Computed values

1. HfAgZn(11-20) slab in P-6m2, 4.5 Å thick: r2SCAN mean density of states in a window of roughly ±0.2 eV centred on EF 0.675 states/eV per atom
2. HfTaGe in P4/nmm, (101) surface, 10.2 Å film: PBEsol mean density of states in a window of roughly ±0.2 eV centred on EF 0.836 states/eV per atom
3. CaAu2AgAl2(11-20) slab in P-3m1, 4.4 Å thick: HSE06 (remark: doubtful) mean density of states in a window of roughly ±0.2 eV centred on EF 0.521 states/eV per atom
4. Mg2YAu2 in I4/mmm, (100) surface, 8.1 Å film: r²SCAN+SOC (remark: doubtful) mean density of states in a window of roughly ±0.2 eV centred on EF 0.495 states/eV per atom
5. TiV2N(100) slab in P4/nmm, 6.0 Å thick: HSE06 mean density of states in a window of roughly ±0.2 eV centred on EF 0.525 states/eV per atom
6. Mn2Ga2Si in P-3m1: MS-B86bl mean density of states in a window of roughly ±0.2 eV centred on EF 0.481 states/eV per atom, spin polarisation of the electronic states near the Fermi level -11.10 %, largest atomic spin magnetic moment 2.305 μB
7. Sc2Pd3Sn2 in R3m: PBEsol mean density of states in a window of roughly ±0.2 eV centred on EF 0.668 states/eV per atom, G_VRH 35.53 GPa, E_VRH 97.08 GPa, second-order elastic constant C11 180.7 GPa, second-order elastic constant C12 107.9 GPa, second-order elastic constant C13 81.26 GPa
8. IrPd2Zn5(100) slab in I4/mmm, 5.8 Å thick: PBEsol (remark: doubtful) mean density of states in a window of roughly ±0.2 eV centred on EF 0.346 states/eV per atom
9. La2AuGe in Fm-3m: r²SCAN+SOC mean density of states in a window of roughly ±0.2 eV centred on EF 1.212 states/eV per atom, Fermi-surface average of vF 2.291 10⁵ m/s
10. La2Pd6P(0001) slab in R-3m, 17.0 Å thick: optB88-vdW mean density of states in a window of roughly ±0.2 eV centred on EF 0.499 states/eV per atom
11. Sc3ZnN(110) slab in Cmcm, 6.3 Å thick: PBEsol mean density of states in a window of roughly ±0.2 eV centred on EF 0.944 states/eV per atom
12. NbMo4 in I4/m: SCAN+rVV10 mean density of states in a window of roughly ±0.2 eV centred on EF 0.490 states/eV per atom